monoclinic Cd3(C4O4)2(OH)2 (C2/m) / DFT-HSE06 / calculated Eg (direct) 3.33 eV / calculated electronic band gap Eg with SOC included 3.33 eV
Fr2NaAmI6 (Fm-3m) / r²SCAN+rVV10 / cell volume per atom 45.9 Å3/atom
orthorhombic Sn3CuLa (Cmmm) / DFT-r2SCAN / DOS at EF 0.34 per eV per atom
orthorhombic Al2GaLa (Ama2) / DFT-r2SCAN / Re(ε) at 633 nm -8.5 / imaginary part of the dielectric constant at a wavelength of 633 nm 28
cubic GaYb3C (Pm-3m) / DFT-r2SCAN / cell volume per atom 22.3 Å3/atom
hexagonal Ni6BAs2 (P-62m) / DFT-r2SCAN / reflectance at a wavelength of 450 nm 54 % / reflectance at a wavelength of 550 nm 57 % / reflectance at a wavelength of 633 nm 60 % / reflectance at a wavelength of 650 nm 59 %
orthorhombic IrPd2O6 (Pnnm) / DFT-r2SCAN / total DOS at the Fermi energy calculated with SOC 0.21 per eV per atom
tetragonal InYSr (I4/mmm) / DFT-r2SCAN / ρλ product along the least favorable axis 283 ×10⁻¹⁶ Ω m²
CaMgS2 (Cmcm) / DFT-r2SCAN / me* 0.61 m_e
monoclinic CaSr3Ba4 (C2/m) / DFT-r2SCAN / Ba 5d projected DOS at the Fermi level (states/eV per Ba atom) 0.51 / Sr 4d projected DOS at the Fermi level (states/eV per Sr atom) 0.31 / Ca 3d projected DOS at the Fermi level (states/eV per Ca atom) 0.19
orthorhombic Ni4Hf2ScGe4 (Immm) / DFT-r2SCAN / calculated band-gap energy 0.00 eV
tetragonal RuNiTi4 (P4/mmm) / DFT-r2SCAN / 3d-projected electron count per Ti site in the occupied bands 2.9 / occupied Ti 3d band centre relative to EF -1.55 eV / 3d-projected electron count per Ni site in the occupied bands 8.8 / occupied Ni 3d band centre relative to EF -2.50 eV / 4d-projected electron count per Ru site in the occupied bands 7.4 / occupied Ru 4d band centre relative to EF -2.76 eV